First-principles data

Ca2LaPdPt2Sn3 (Amm2)
functional: r2SCAN
formation energy: -1.0 eV atom⁻¹

magnesium nickel boride MgNiB₄ (Pbam)
functional: r2SCAN
formation energy: -0.2 eV atom⁻¹

Ca₃Mg₂Ga intermetallic (Cmmm)
functional: r2SCAN
formation energy: -0.2 eV atom⁻¹

lanthanum magnesium telluride LaMgTe₂ (Amm2)
functional: r2SCAN+rVV10
formation energy: -1.4 eV atom⁻¹

cobalt(III) fluoride (CoF₃) (C2/c)
functional: r2SCAN+U
formation energy: -2.1 eV atom⁻¹
lab value: CoF3 (R-3c): formation enthalpy = -187 kcal/mol (single crystal, 298 K)

praseodymium neodymium nitride Pr₄NdN₅ (I4)
functional: r2SCAN
formation energy: -1.5 eV atom⁻¹

barium cobalt protactinium oxide Ba₂Co₂PaO₆ (R-3m)
functional: r2SCAN+U
formation energy: -2.6 eV atom⁻¹

BiCoPa2O8 (I-4)
functional: r2SCAN+U
formation energy: -2.8 eV atom⁻¹

YNi4Ga8 (I4/mmm)
functional: r2SCAN
formation energy: -0.4 eV atom⁻¹

BaCaN4 (C2)
functional: r2SCAN
formation energy: -0.6 eV atom⁻¹

Zr₃NbPd₂ intermetallic (P4/mmm)
functional: r2SCAN
formation energy: -0.4 eV atom⁻¹

Ti₄WIr intermetallic (P-3m1)
functional: r2SCAN
formation energy: -0.4 eV atom⁻¹

VMn₅Ru₆ intermetallic (Cmmm)
functional: r2SCAN
formation energy: -0.2 eV atom⁻¹

BiHfGe₂O₈ (I-4m2)
functional: r2SCAN
formation energy: -2.1 eV atom⁻¹

Ca₂Ir₃PdSn₄ intermetallic (P-4m2)
functional: r2SCAN
formation energy: -0.5 eV atom⁻¹

SrPd4CuIn2 (R-3m)
functional: r2SCAN
formation energy: -0.5 eV atom⁻¹

thallium uranium oxide Tl₂U₂O₇ (Imma)
functional: r2SCAN
formation energy: -2.7 eV atom⁻¹

rubidium cerium plutonium sulfide Rb₃Ce₂PuS₆ (C2/m)
functional: r2SCAN+rVV10
formation energy: -2.1 eV atom⁻¹

GdCu4Au (F-43m)
functional: r2SCAN
formation energy: -0.3 eV atom⁻¹

MgNiSn intermetallic (Pnma)
functional: r2SCAN
formation energy: -0.3 eV atom⁻¹

Na₃Mn(BO₃)(PO₄) (P2₁/m)
functional: r2SCAN+U
formation energy: -2.4 eV atom⁻¹

YCo₂Zn₉ intermetallic (I4₁/amd)
functional: r2SCAN
formation energy: -0.2 eV atom⁻¹

SrCa₂Au₃ intermetallic (Cmmm)
functional: r2SCAN
formation energy: -0.8 eV atom⁻¹

NiPd₅Al₆ intermetallic (Immm)
functional: r2SCAN
formation energy: -0.8 eV atom⁻¹